Q: What does r2SCAN meta-GGA give for an In2Ti2N(11-20) slab (No. 166) (film 10.9 angstroms in thickness)?
A: The surface formation energy is 1.3 J/m^2.

Q: What does r2SCAN meta-GGA give for a Cu2Co(110) slab (No. 10) (film 8.5 angstroms in thickness)?
A: The surface formation energy is 2.0 J/m^2.

Task: estimate the SevenNet-l3i5 (machine-learned potential) result for the (10-10) surface of BaZrNb2O8 (P-3m1) (5.1 Å film).
Answer: surface formation energy 1.6 J/m^2

Q: What does r2SCAN meta-GGA give for a cupric molybdate-III(010) slab (No. 2) (film 4.8 angstroms in thickness) (remark: not the ground state)?
A: The surface formation energy is 0.4 J/m^2.

Q: What does MACE-MPA-0 (machine-learned potential) give for the (100) surface of SrCuCrAs2 (I-4m2) (8.0 Å film)?
A: The surface formation energy is 0.7 J/m^2.

Q: What does r2SCAN meta-GGA give for the (110) surface of TaNb2Al9 (C2/m) (10.5 Å film)?
A: The surface formation energy is 2.2 J/m^2.

Q: What does GGA-PBEsol give for the (100) surface of ZrMn2P2 (I4/mmm) (7.6 Å film) (remark: doubtful)?
A: The surface formation energy is 2.8 J/m^2.

Task: estimate the revTPSS result for a Sn3SeTe2(11-20) slab (No. 164) (film 4.4 angstroms in thickness) (remark: doubtful: it includes the strain energy of another functional's geometry).
Answer: surface formation energy 0.2 J/m^2

Q: What does r2SCAN meta-GGA give for the (001) surface of OsGa2 (Fddd) (10.9 Å film)?
A: The surface formation energy is 2.0 J/m^2.

Task: estimate the optB88-vdW result for a PdRhBaSb2(100) slab (No. 129) (film 9.4 angstroms in thickness) (remark: doubtful: it includes the strain energy of another functional's geometry).
Answer: surface formation energy 0.9 J/m^2

Q: What does MACE-MPA-0 (machine-learned potential) give for a ZnAu2Mn(110) slab (No. 225) (film 4.4 angstroms in thickness)?
A: The surface formation energy is 0.8 J/m^2.

Task: estimate the GGA-PBEsol result for a V2CSn MAX phase(11-20) slab (film 4.6 angstroms in thickness).
Answer: surface formation energy 2.3 J/m^2

Task: estimate the r²SCAN+D3(BJ)-ATM result for a Zn2Ca3Sr(110) slab (No. 123) (film 10.5 angstroms in thickness) (remark: doubtful: it includes the strain energy of another functional's geometry).
Answer: surface formation energy 0.6 J/m^2

Task: estimate the PET-MAD-S 1.6 (machine-learned potential) result for a CaBaGe(100) slab (No. 62) (film 17.0 angstroms in thickness).
Answer: surface formation energy 0.9 J/m^2

Task: estimate the optB86b-vdW result for the (100) surface of CoPt3Ni2 (C2/m) (12.9 Å film) (remark: doubtful: it includes the strain energy of another functional's geometry).
Answer: surface formation energy 2.0 J/m^2

Task: estimate the r2SCAN meta-GGA result for a CoSrSi(100) slab (No. 129) (film 9.7 angstroms in thickness).
Answer: surface formation energy 1.2 J/m^2